Calculated properties

* gaseous PtHMe(cod), name: (1,5-cyclooctadiene)hydrido(methyl)platinum: ωB97M-V//ωB97X-D3(BJ) (remark: not checked against measurements; the ion is at best metastable; a dipole-bound anion wouldn't show in this basis) electron affinity (adiabatic) -0.12 eV
* gaseous Ru(CO)3(NCMe), name: (acetonitrile)tricarbonylruthenium: r2SCAN-D4//ωB97X-D3(BJ) (remark: not checked against measurements; the ion may have a lower form) adiabatic electron affinity (anion optimises to a rearranged structure) 1.30 eV